First-principles data

orthorhombic MnFePtCo5 in Pmmm, no. 47 | BLYP | density of states within about 0.2 eV of the Fermi energy 1.475 states/eV per atom | spin polarization ratio near the Fermi energy -7.24 % | largest local spin magnetic moment μ_spin 2.522 μ_B
orthorhombic AuSn2Sb2 in C222, no. 21, -0.75% [100] uniaxial strain | DFT-r2SCAN | density of states within about 0.2 eV of the Fermi energy 0.433 states/eV per atom